compound	space group	case	theory	remark	result
zinc-blende GaAs	F-43m	Te on As's site next to a vacancy of As, charge +2, atom: Te with 4 Ga at 2.66 to 2.94 Å, part of the defect	PBEsol ΔSCF on r2SCAN geometries	such values missed their lab check, which had only other elements; one k-point can split like atoms by about 0.3 eV	Te 3d binding energy minus that of tellurium substituting for arsenic in charge state +1 0.04 eV
zinc-blende cadmium telluride	-	substitutional Hf impurity at the Cd site, charge +2, atom: Te with 1 Hf at 2.75 Å and 3 Cd at 2.98 to 2.99 Å, 2.8 Å from the defect	HSE06 ΔSCF on r2SCAN geometries	such values missed their lab check, which had only other elements	Te 3d core-level shift (CLS) referenced to the ideal bulk crystal 0.86 eV